First-principles data

formula  system  functional  remark  Gibbs free energy of the reactant complex relative to the separated reactants at 25 °C [kJ/mol]  ΔG_TS1 relative to the sum of the isolated reactants (Ge–O bond making, T = 25 °C) [kJ/mol]  relative free energy ΔG of the adduct IM1 at 25 °C (separated reactants taken as zero) [kJ/mol]  ΔG of the second intermediate vs. separated reactants (bond broken, new group bound to the center, 25 °C) [kJ/mol]  ΔG(separated reactants → H-transfer TS3) at 25 °C [kJ/mol]  Gibbs energy ΔG of the post-reactive complex relative to the reactants at infinite separation (25 °C) [kJ/mol]
aqueous cleavage of the Ge-Si bond of Ge(OH)2-Si on an edge of a ten-atom cage cut from silicon and capped with H, as on a (100) face, with Si elsewhere (a cluster model of SiGe) by OH⁻  plus 3 explicit H2O, etchant conc. 1 M, proceeding associatively  LC-ωPBE-D3(BJ)/SMD//B3LYP-D4  this method missed its lab check  2.1  38.3  32.3  59.7  83.1  11.8